Calculated properties

a 4-atom In cluster on Ag(111) (lowest heaped or upright form) was studied in r2SCAN+rVV10, where its minimum intra-cluster In-In bond length equals 3.00 Å, its minimum distance to surface Ag atoms equals 2.71 Å, its cluster net charge from Bader analysis equals 0.76 e, its sum of the Hirshfeld spin moments of the cluster atoms equals 0.0 Bohr magnetons and its cluster–support adhesion energy, E_adh (gas-phase cluster fixed in the adsorbed geometry as reference, positive for binding) equals 5.29 eV.